DFT results

Formula; System; Functional; Remark; Atomic s spin population ρ_s in the PAW sphere [electrons]; p spin population ρ_p inside the atom's PAW sphere [electrons]; net spin of d character in the atom's projector augmented-wave sphere [electrons]
amorphous InGaZnO4 of low density (5.24 g/cm³); "In atom (neighbours O at 2.07, 2.11, 2.22, 2.22 and 2.29 Å; nearest metal Ga at 2.79 Å; 5.17 Å from the defect) at an O vacancy (charge +1; the missing O was bonded to 1 In, 1 Ga and 1 Zn; nearest metals Ga at 1.6 Å, Zn at 2.4 Å, In at 3.3 Å, Zn at 3.3 Å and Zn at 3.4 Å)"; HSE06 on r2SCAN geometries; "a learned potential made the glass; this form is never the stable one in HSE06"; 0.002; 0.001; 0.000